DFT results

trigonal niobium hemicarbide in P3̄m1, dilute Pb impurity / r²SCAN / heat of solution of lead on the niobium sublattice 3.44 eV / enthalpy of solution of Pb substituting for Nb at the solubility limit 3.44 eV / volume change per Pb atom substituting for Nb 5.3 Å³ / Pb_Nb–vacancy binding energy 1.84 eV